{"compound": "rhombohedral BaSrTe2(11-20) slab", "space_group": "R3m, #160", "system": "film thickness 11.7 Å", "method": "DFT-HSE06", "ionization potential [eV]": 4.56}
{"compound": "famatinite Cu3SbS4", "space_group": "I-42m, #121", "system": "Li atom occupying a Sb lattice site (LiSb), 1 out of 4", "method": "DFT-r2SCAN", "density of electronic states g(E) within roughly 0.4 eV on either side of the Fermi level [states/eV per atom]": 0.484}
{"compound": "Rh2Co4Pt", "space_group": "R3m", "system": "(11-20) surface, 6.5 Å film", "method": "DFT-r2SCAN", "density of electronic states g(E) within roughly 0.2 eV on either side of the Fermi level [states/eV per atom]": 0.875, "spin polarization P close to the Fermi level [%]": -53.01, "largest local spin magnetic moment μ_spin [μ_B]": 2.173}
{"compound": "orthorhombic Y2NiPdAs2", "space_group": "Pmc21, #26", "method": "DFT-PBEsol", "atomic volume [Å³/atom]": 18.5}
{"compound": "rhombohedral AuBi2As", "space_group": "R3m, #160", "system": "Pb atom occupying an As lattice site (PbAs), 1 out of 7", "method": "optPBE-vdW", "density of electronic states g(E) within roughly 0.4 eV on either side of the Fermi level [states/eV per atom]": 0.458}
{"compound": "hexagonal NbMoSi", "space_group": "P-62m, #189", "system": "Mn atom occupying a Mo lattice site (MnMo), doped with 11.1% manganese", "method": "DFT-r2SCAN", "density of electronic states g(E) within roughly 0.4 eV on either side of the Fermi level [states/eV per atom]": 0.376}
{"compound": "wurtzite GaAs", "space_group": "P63mc", "system": "Bi substituting for As, 1 in 24", "method": "HSE12", "calculated largest E_g near the Fermi energy [eV]": 1.569, "calculated E_LUMO − E_HOMO [eV]": 1.569, "measured": "undoped GaAs (sphalerite, F-43m): band gap = 1.43 eV (at Γ)"}
{"compound": "rhombohedral hafnium disulfide", "space_group": "R-3m, #166", "system": "atomically thin sheet, 2-layer", "method": "DFT (LDA)", "reciprocal of the direction-averaged inverse hole effective mass [m₀]": 0.238}
{"compound": "TaAs", "space_group": "I41md", "system": "Ti substituting for Ta, 1 in 18", "method": "vdW-DF2", "remark": "doubtful", "energy of substitution [eV]": -0.83}
{"compound": "cubic IrAsTe(001) slab", "space_group": "P213, #198", "system": "film thickness 15.4 Å", "method": "BLYP", "conduction band minimum below the vacuum level [eV]": 4.19}
{"compound": "orthorhombic Zr4Cr2Ti5Mn", "space_group": "Amm2, #38", "method": "DFT-r2SCAN", "density of electronic states g(E) within roughly 0.4 eV on either side of the Fermi level [states/eV per atom]": 1.330}
{"compound": "tetragonal V2RhPd2", "space_group": "I4/mmm, #139", "method": "DFT-PBEsol", "bulk modulus B_0 [GPa]": 229}
{"compound": "orthorhombic Sn2GeSiO8", "space_group": "Imm2, #44", "system": "Pb atom occupying a Sn lattice site (PbSn) (site 2 of 2), 1 out of 8", "method": "DFT-r2SCAN", "unit-cell edge length a [angstrom]": 6.430, "lattice parameter b [angstrom]": 6.487, "c lattice constant [angstrom]": 6.003, "doped-site bond distance d_avg, averaged over the 6 nearest neighbours [angstrom]": 2.109, "change in average atomic volume [%]": 1.074}
{"compound": "orthorhombic RbLiBr2(100) slab", "space_group": "Immm, #71", "system": "film thickness 10.7 Å", "method": "r²SCAN+D3(BJ)", "ionization potential [eV]": 6.08}
{"compound": "rhombohedral Ir2Co5(11-20) slab", "space_group": "R-3m, #166", "system": "film thickness 3.9 Å", "method": "DFT-r2SCAN", "vacuum work function [eV]": 4.49}
{"compound": "Ru2NiAgAl6", "space_group": "C2", "system": "Zn substituting for Al (site 4 of 6), 1 in 18", "method": "DFT-r2SCAN", "density of electronic states g(E) within roughly 0.4 eV on either side of the Fermi level [states/eV per atom]": 0.221}